Calculated properties

| Compound | System | Method | Remark | Result |
|---|---|---|---|---|
| isolated slab with 8 metal-atom layers built from bulk ferroelectric Pca21 ZrO2 in the (011) orientation | polar axis c, with 1 × (Cl⁻ added on the positive face and H⁺ added on the negative face) per 38 Å² cell | r2SCAN on r2SCAN+rVV10 geometries | not checked against measurements | E_surf (mean of both faces, relative to the crystal and free HCl at 0 K) 1.04 J/m²; ΔE vs. bulk m-phase (P21/c) and free HCl at 0 K 358.0 meV per cation; parent-crystal ΔE vs. bulk monoclinic (P21/c) 50.0 meV per cation |
| t-HfO2 (112) slab in vacuum (P42/nmc, 3 cation layers) | indexed on a 3.6 × 3.6 × 5.2 Å cell, bare, held to its symmetry | one-shot HSE06 on r2SCAN+rVV10 orbitals and geometries | not checked against measurements; keeps its phase only while its symmetry is held | E_surf (mean of both faces) 1.82 J/m²; ΔE vs. bulk monoclinic (P21/c) 1536.5 meV per cation |